Calculated properties

Task: estimate the rev-vdW-DF2 result for Mo(CH3)I3* → MoI3* + CH3* on Mo(110) (remark: DFT didn't follow the whole path; the saddle is mainly another motion than the bond's breaking; further bonds break past the saddle).
Answer: Mo-C bond length in the transition state (breaking bond) 2.48 Å, magnitude of the TS imaginary frequency with the slab atoms held fixed 52 cm^-1, q_ads(TS), net Bader charge -1.33 e and ZPVE correction to the forward barrier height -0.01 eV